Calculated properties

| Formula | Space group | System | Functional | Remark | Lowest stable net charge [e] |
|---|---|---|---|---|---|
| hafnium zirconium oxide (HfZrO$_{4}$) | Pc, no. 7 | Sc–Ti defect pair (Sc$_\text{Hf}$–Ti$_\text{Hf}$), modeled as an ordered alloy | HSE06 | shallow levels aren't counted | -3 |